Mg6LaZr (P4/mmm, tetragonal); BLYP; mean density of states in a window of roughly ±0.2 eV centred on EF: 0.614 states/eV per atom
BaAg2P2 (I4/mmm, tetragonal), keeping the BaCu2P2 lattice; GGA-PBEsol; softest optical mode frequency at q = 0 (negative if unstable): 100.6 1/cm
GeSiN2O (Cm, monoclinic); TASK; calculated lowest direct bandgap: 5.559 eV
ScIn2N3 (P3m1), -2% biaxial strain in the (0001) plane; r2SCAN meta-GGA; E_strain: 11.58 meV/atom; average in-plane stress (σxx + σyy)/2 (tensile > 0): -5.971 GPa
TaTiSb (P4/nmm); GGA-PBEsol; ρλ along the c-axis: 26.58 10⁻¹⁶ Ω m²
Pt2Cu (C2/c, monoclinic); r2SCAN meta-GGA; mass per unit volume: 17.68 g/cc; average nearest-neighbor distance: 2.700 Å; unit-cell edge length a: 4.699 Å; length of lattice vector b: 8.199 Å; lattice parameter c: 4.688 Å; interaxial angle β in the conventional cell: 109.3 degrees
Fr2CaH4 (I4/mmm, tetragonal); r2SCAN meta-GGA; calculated lowest direct bandgap: 3.155 eV
CsRb2At3 (P-3m1), +1% biaxial strain in the (0001) plane, other dimensions held; GGA-PBEsol; E_strain: 0.596 meV/atom; average in-plane stress (σxx + σyy)/2 (tensile > 0): 0.192 GPa
ordered Sr0.5Ca0.5ClBr (P-1, triclinic); RS-DDH; calculated Eg: 7.57 eV
half-Heusler LiInGe; GGA-PBEsol; heat of formation: -0.26 eV per atom
Ba2SiTe4 (P21/m, monoclinic); PET-OMat-S (machine-learned potential); V/N: 39.0 Å3/atom
La4SeS3Po2 (Cm); GGA-PBEsol; heat of formation: -1.90 eV per atom